1. HfZnN₂ (I4̄2d, #122): MACE-MPA-0 (machine-learned potential) GH 38.00 GPa, polycrystalline Young's modulus (Hill) 101.9 GPa, elastic modulus C11 117.4 GPa, elastic modulus C12 87.95 GPa, elastic modulus C13 93.22 GPa, elastic modulus C33 212.5 GPa
2. Hg₄CdZn₄MgSe₄Te₆ (P1, #1): PET-MAD-S 1.6+D3(BJ) (machine-learned potential) GH 17.54 GPa, polycrystalline Young's modulus (Hill) 46.82 GPa, highest Γ-point phonon frequency of the simulation cell 285.1 cm-1, energy of mixing ΔE_mix (reference states: Zn₂CdHg₂Se₂Te₃ and MgZn₂Hg₂Se₂Te₃, both in space group P1) -2.381 meV/atom, Poisson's ratio (Hill) 0.335, longitudinal sound velocity vl (polycrystalline) 3.307 km s⁻¹